crystal & space group & system & functional & work function Φ [eV] \\
\hline
platinum indium silicide Pt5InSi & No. 123 & (112) surface & r²SCAN & 5.14 \\
nickel boride Ni3B & No. 62 & (120) surface, spin polarization neglected & r²SCAN & 4.79 \\
calcium copper silicide Ca2Cu2Si & No. 71 & (001) surface & r²SCAN & 2.35 \\
Ca5Si3F (102) & No. 140 & - & r²SCAN & 2.97 \\